{"formula": "Ti-Pd-Pt compound Ti6PdPt", "sg": "#200", "xc": "PET-OMat-S (machine-learned potential)", "lowest optical phonon at the zone centre (negative if imaginary) [cm⁻¹]": 121.7}